First-principles data

Formula, Symmetry, System, Method, Remark, Result
alpha-Al2O3, R-3c, "Na on Al's site, charge -1, spin 1/2, about C1 symmetry, nucleus: O with 4 Al at 1.87 to 2.04 Å, 2.18 Å from the atom with the most spin", r²SCAN on HSE06 geometries, in a test radical the isotropic part was over 25% off the all-electron value, isotropic ¹⁷O HFCC -59.9 MHz; anisotropic part b of the ¹⁷O hyperfine interaction (A∥ = a_iso + 2b) -45.0 MHz
CoCp(CO)2 adsorbed on Si-terminated CoSi2(111) precovered with 3.4 (Cp) per nm², -, 1.49 nm² cell, r²SCAN+rVV10//rev-vdW-DF2, the same calculation in rev-vdW-DF2 missed its lab check on clean surfaces; the search may have missed a lower arrangement of the layer; it binds differently on the clean surface, change in adsorption energy relative to the clean surface (positive = weaker binding) 0.86 eV
Rh, Fm-3m, "cleavage through a sheet of La on Rh sites in the (111) plane, 4.0 La per nm² or 1 per 4 primitive cells of the plane, neutral cell, cut between atomic planes 2.19 Å apart", PBEsol on rescaled r²SCAN geometries, not checked against measurements; may be of another magnetic state, relaxed W_sep (total for the two surfaces) 2.92 J m⁻²
gas-phase protonolysis TS for WCl₆ + (CH₃)₃CNH₂ → W((CH₃)₃CNH)Cl₅ + HCl, -, singlet path, ωB97X-D3(BJ), -, abs(ν_imag) 169 cm^-1; sum of Hirshfeld charges on the atoms of the first reactant -0.16 e
Te-doped diamond (Fd-3m) with [Te] = 5.5×10²¹ cm⁻³ (3.12 at.% on C sites), -, "periodic array of neutral dopants, at the undoped r2SCAN lattice, site symmetry 3m, no spin-orbit coupling", LAK on r²SCAN geometries, "not checked against measurements; another form is close in energy, and other methods may prefer it; its carriers are neither clearly free nor bound; the conduction band edge is ill-defined", "doping-induced shift of the lowest level of the split conduction band edge -0.920 eV; unfolded spectral weight of the lowest component of the split conduction band minimum 64 %; ΔE of the second-lowest split CBM level (doped minus undoped) 0.139 eV; spectral weight (split conduction band edge, 2nd-lowest level) 25 %"
silicon vacancy close to the Si(001)/Al₂O₃ interface, -, "8.6 Å into the Si from interface 1, the upper (001) face of Si against Al2O3, at a site bonded to 4 Si", TASK, one site in one model; one charge is only metastable; a nearby site is lower; a lower state of another sort isn't counted; the same calculation in HSE06 missed its lab check, (+2/+1) charge transition level above the Si VBM -0.60 eV; (+1/0) charge transition level above the Si VBM -0.10 eV
"H-covered Si(110) surface, apart from the reacting sites", -, "reaction SiH3Cl(g) → SiH3* + Cl* (dissociative adsorption) at two top atoms that face each other across a trough (bare Si and bare Si), 1.25 nm² cell", rev-vdW-DF2//r²SCAN+rVV10, not checked against measurements, "adsorption energy before reaction, E(adsorbed) − E(separated) -0.25 eV; reaction energy ΔE, separated reactants → product -2.35 eV"
amorphous ZrO₂/amorphous Al₂O₃ heterostructure, -, O atom (bonded to 3 Zr at 2.12 to 2.26 Å; 4.5 Å from the defect's centre; 3.6 Å into the amorphous ZrO2 from the other interface) at an O vacancy (charge +2; 4.1 Å into the amorphous ZrO2 from the interface) in a stack, PBEsol ΔSCF on HSE06 geometries, atoms' shifts narrowly missed their lab check; one small model of the interface; includes a wider rearrangement of the stack, O 1s core-level shift (CLS) referenced to the same atom in the defect-free cell 0.32 eV; O 1s initial-state shift referenced to the same atom without the defect 0.39 eV; final-state contribution to the O 1s core-level shift relative to the same atom without the defect -0.07 eV